First-principles data

Formula; Symmetry; System; Functional; Remark; Result
tetragonal Pt3RuY4; P4/mmm, No. 123; (1 1 0) face, 7.3-Å-thick slab; optPBE-vdW; -; work function 3.70 eV
monoclinic Fe2LiN3Sr2; C2/c, No. 15; -; PBEsol+DMFT; -; "maximum dynamically screened moment of a d shell in the paramagnetic state 2.166 μB; highest instantaneous on-site magnetic moment of the d electrons 2.534 μB"
Ir8AgPtCu2; Imm2; -; DFT-PBEsol; -; "isotropic aggregate VP 4.758 km s⁻¹; transverse wave speed cT in a polycrystalline solid 2.290 km s⁻¹; θD from the mean sound velocity 318.1 K"
LaFe2AlO6; Imm2; (100) surface, 5.6 Å film; HSE03; -; ionization potential 5.57 eV
K4ThO4; C2/m; (010) surface, 7.5 Å film; SevenNet-0 (machine-learned potential); -; surface energy γ 0.48 J/m2
monoclinic Cd8Mg2S6SeTe3; Pm, No. 6; -; DFT-PBEsol; -; "mh* (harmonic average over directions) 0.302 m_e; mixing energy relative to MgCd4S3Se2 and MgCd4S3Te2 in the R3m structure 5.870 meV atom⁻¹"
Föppl-structure dilithium peroxide; -; Ag at the Li position (Ag_{Li}) (site 2 of 2), 1 of 16 replaced; DFT-r2SCAN; -; substitution energy E_sub 6.02 eV
In5Al2P5Sb2; R3m; -; PET-OMAD-S (machine-learned potential); -; ΔHf -0.18 eV per atom
hexagonal PdPt3; P6_3/mmc, No. 194; (0001) face, 9.3-Å-thick slab; TASK; -; work function 5.34 eV
Hf3CoGe2; Pnma; (100) surface, 15.8 Å film; DFT-PBEsol; -; surface energy γ 1.89 J/m2
trigonal Bi2O6Sr; P-31m, No. 162; Co at the Bi position (Co_{Bi}), 1 of 6 replaced; TASK; -; "net μ_spin per cell 2.007 μB; largest local magnetic moment (spin contribution) 1.509 μB"
trigonal Se6TiZr2; P-31m, No. 162; -; HSE06+D3; -; computed band gap 0.68 eV
CoNi2Cu; R-3m; (11-20) surface, 4.9 Å film; BEEF-vdW; -; "density of states within about 0.2 eV of the Fermi energy 1.140 states/eV per atom; near-EF spin polarization -70.39 %; largest local magnetic moment (spin contribution) 1.915 μB"
rhombohedral Cl6KNaSn2; R3, No. 146; neutral antisite Na on the Sn sublattice (Na_{Sn}) (6-fold site), 30-atom supercell, elemental reference states; DFT-HSE06; -; formation energy -0.90 eV
orthorhombic As3BiPd4; Imm2, No. 44; (0 1 0) face, 18.0-Å-thick slab; DFT-PBEsol; -; surface energy γ 1.17 J/m2
BaOsTeO6; P312; neutral Ba interstitial, 27-atom cell; DFT-r2SCAN; -; "net μ_spin per cell 4.002 μB; largest local magnetic moment (spin contribution) 1.472 μB"
tetragonal AuCo2Hf2; P4/mbm, No. 127; (1 0 0) face, 3.5-Å-thick slab; PBEsol+SOC; doubtful: it includes the strain energy of another functional's geometry; surface energy γ 2.18 J/m2
monoclinic MoN2Ti3; C2/m, No. 12; (1 0 0) face, 12.7-Å-thick slab; DFT-HSE06; -; density of states within about 0.2 eV of the Fermi energy 0.351 states/eV per atom
tetragonal B2Fe2N3Y3; I4/mmm, No. 139; -; DFT-HSE06; -; "density of states within about 0.4 eV of the Fermi energy 0.169 states/eV per atom; near-EF spin polarization -2.70 %; largest local magnetic moment (spin contribution) 2.379 μB"
MnCoNi6; C2/m; neutral O interstitial, 32-atom cell; DFT-HSE06; -; "density of states within about 0.4 eV of the Fermi energy 0.256 states/eV per atom; near-EF spin polarization -14.63 %; largest local magnetic moment (spin contribution) 3.870 μB"
monoclinic FeS6Ta2; C2/m, No. 12; sheet, N = 2 layers; r2SCAN+rVV10; -; "density of states within about 0.2 eV of the Fermi energy 0.161 states/eV per atom; near-EF spin polarization -16.39 %; largest local magnetic moment (spin contribution) 2.497 μB"
cubic cobalt metal (Co); Fm-3m, No. 225; Hf substitutional (Hf_{Co}), 1 of 27 replaced; vdW-DF-cx; -; "density of states within about 0.4 eV of the Fermi energy 1.201 states/eV per atom; near-EF spin polarization -63.88 %; net μ_spin per cell 39.83 μB; largest local magnetic moment (spin contribution) 1.668 μB"
monoclinic PS2SeZn; C2/m, No. 12; sheet, thickness 1 layer; r2SCAN+D3(BJ); -; electron affinity χ 3.67 eV
hexagonal AsN2SZr4; P-6m2, No. 187; (11-20) face, 6.8-Å-thick slab; PET-OMat-S (machine-learned potential); -; surface energy γ 1.57 J/m2